Computed values

crystal & space group & case & functional & result \\
\hline
Hf3CN2 & C2/m, monoclinic & -1% (001) biaxial strain & r²SCAN & electronic density of states near the Fermi level (within about 0.4 eV) 0.238 states/eV per atom; E_strained − E_unstrained 5.018 meV atom⁻¹; direction-averaged in-plane stress σ_ip (positive for tension) -6.766 GPa \\
CSi2 & P3m1, trigonal & - & DFT-LDA & electronic density of states near the Fermi level (within about 0.4 eV) 0.234 states/eV per atom \\
ZrTaNb4N6 & C2/m & - & r²SCAN & electronic density of states near the Fermi level (within about 0.4 eV) 0.293 states/eV per atom \\
La4Pt3O10 & I4/mmm, tetragonal & fixed La4Ni3O10 cell & GGA-PBEsol & electronic density of states near the Fermi level (within about 0.4 eV) 0.164 states/eV per atom \\
Mo2VReS8 & P-6m2, hexagonal & +1% (0001) biaxial strain & PBE+D3(BJ) & electronic density of states near the Fermi level (within about 0.4 eV) 0.347 states/eV per atom; highest spin moment of any atom 0.592 Bohr magnetons; E_strained − E_unstrained 1.717 meV atom⁻¹; direction-averaged in-plane stress σ_ip (positive for tension) 1.961 GPa \\
Cu2In2HfSnO8 & Imm2, orthorhombic & - & GGA-PBEsol & electronic density of states near the Fermi level (within about 0.4 eV) 0.273 states/eV per atom; spin polarisation near the Fermi level -29.76 %; highest spin moment of any atom 0.147 Bohr magnetons \\
Ta3Nb3C2As4 & P-3m1, trigonal & - & r²SCAN & electronic density of states near the Fermi level (within about 0.4 eV) 0.661 states/eV per atom \\
Ti3Si & P42/n & - & r²SCAN & electronic density of states near the Fermi level (within about 0.4 eV) 1.048 states/eV per atom \\
NbTi2MoS8 & P-6m2, hexagonal & ε_[11-20] = +1.6%, uniaxial & PBE+D3(BJ) & electronic density of states near the Fermi level (within about 0.4 eV) 0.409 states/eV per atom; E_strained − E_unstrained 2.064 meV atom⁻¹; uniaxial stress (tension positive) 2.413 GPa \\
RuCoNi2Si8 & Cm & +2% uniaxial strain along [100] & GGA-PBEsol & electronic density of states near the Fermi level (within about 0.4 eV) 0.276 states/eV per atom; E_strained − E_unstrained 3.274 meV atom⁻¹; uniaxial stress (tension positive) 4.050 GPa \\
Fe3TlTe3 & P63/m, hexagonal & uniaxially strained by +2% along [0001], zero transverse strain & GGA-PBEsol & electronic density of states near the Fermi level (within about 0.4 eV) 0.651 states/eV per atom; spin polarisation near the Fermi level 35.61 %; highest spin moment of any atom 2.082 Bohr magnetons; E_strained − E_unstrained 2.419 meV atom⁻¹; uniaxial stress (tension positive) 1.891 GPa \\
AgCu4As3S4 & Pm, monoclinic & under 8 GPa & r²SCAN & electronic density of states near the Fermi level (within about 0.4 eV) 0.240 states/eV per atom \\